First-principles data

crystal & system & theory & remark & ETS(covered) − ETS(clean), both relative to the gas phase [eV] \\
\hline
H₂O* dissociation to OH* and H* on Rh(111) with 1.9 preadsorbed methylcyclopentadienyl groups per nm² & surface cell area 1.57 nm² & optB88-vdW//rev-vdW-DF2 & the same calculation in rev-vdW-DF2 missed its lab check on clean surfaces' barriers; it binds differently on the clean surface; the clean surface's cell may differ in width & -0.10 \\